Simulation summary

HSE06 predicts that PbGe$_2$Cl$_6$ [C2/m, No. 12] has a calculated E$_{gap}$ of 3.8 eV.

HSE06 predicts that MgScNO [Pbcm] (at 4.5 GPa) has a calculated E$_{gap}$ of 2.7 eV.

GFN1-xTB (tight binding) predicts that ordered GaP$_{0.5}$As$_{0.5}$ [Cm, No. 8] ((010) in-plane biaxial strain of +3%, no out-of-plane cell relaxation) has an energy difference ΔE with respect to the unstrained lattice of 17.98 meV per atom and an average of the two in-plane principal stresses (tension taken as positive) of 3.887 GPa.

PBEsol gives Ca2Co3Zn [R-3m] a ΔE$_f$ of 0.0 eV atom⁻¹.

MACE-MPA-0 (machine-learned potential) gives PbHgSe$_2$ [C2/m, No. 12] (remark: without LO-TO splitting) an ω$_{max}$(Γ) of 126 1/cm.

r2SCAN predicts that AgBi$_3$As$_2$Te$_2$ [P-4m2, No. 115] has a density of 6.494 g/cm3, an average nearest-neighbor distance of 2.851 Å, a unit cell dimension a of 5.011 Å, a lattice constant c of 11.61 Å and an avg. NN distance at the Bi site (4 neighbors) of 2.928 Å.

HSE06 gives NpSi [P21/m] (+4.5% biaxial strain in the (100) plane) a density of states N(E) averaged over approximately E$_F$ ± 0.4 eV of 0.567 states/eV per atom and a largest atomic spin magnetic moment of 3.770 μ_B.

MS0 gives Ca4H6BrCl [C2/m] (+1.5% uniaxial strain along [010]) (remark: doubtful) a CBM effective mass of 0.69 mₑ.

SevenNet-0 (machine-learned potential) gives CoCuSn$_6$ [R-3, No. 148] (remark: without LO-TO splitting) an ω$_{max}$(Γ) of 201 1/cm.

PBEsol gives Sr2Ti2SnO8 [C2/m] a calculated E$_{gap}$ of 3.0 eV.

PET-OMAD-S (machine-learned potential) gives Ag2Si3 [P-3m1] an elastic constant C$_{44}$ of 21.72 GPa, a ν (Hill average) of 0.374, a polycrystalline longitudinal sound velocity of 4.593 km s⁻¹, a polycrystalline shear wave velocity of 2.058 km s⁻¹ and a Debye temperature derived from elastic moduli of 264.9 K.

HSE06 gives PdRh$_3$Ni$_4$As$_2$P$_2$ [Fmm2, No. 42] a calculated E$_{gap}$ of 0.0 eV.

MACE-MPA-0 (machine-learned potential) gives RuPt$_4$Ni$_3$ [I4/mmm, No. 139] a ΔE$_f$ of 0.0 eV atom⁻¹.

HSE06 predicts that ordered Cd$_{0.75}$Hg$_{0.25}$S$_{0.5}$Se$_{0.5}$ [R3m, No. 160] (+1.6% equibiaxial strain in (11-20)) has a calculated E$_{gap}$ of 1.0 eV.

HISS predicts that MnAlGe [Pmmn] (spins parallel) has a total magnetic moment per atom of 1.1 μB/atom. As measured, MnAlGe (Cu2Sb type, P4/nmm) has a saturation moment per atom of 0.567 μB (spontaneous moment).

WC gives Sr$_2$Bi$_2$O$_7$ [C2/m, No. 12] (remark: doubtful) a harmonic mean of the directional hole effective masses of 2.593 mₑ.